Computed values

Cs<sub>4</sub>HgP<sub>2</sub> [R-3m], start: r²SCAN; GW (G0W0 from r2SCAN); calculated bandgap energy 1.74 eV
V2Tc8Mn6Ru8AlSi7 [Fm-3m]; r2SCAN; calculated bandgap energy 0.00 eV
Y3InN4 [Pm-3m]; r2SCAN; calculated bandgap energy 0.00 eV
AsBi<sub>3</sub>Cr [P1]; r2SCAN+rVV10; calculated bandgap energy 0.00 eV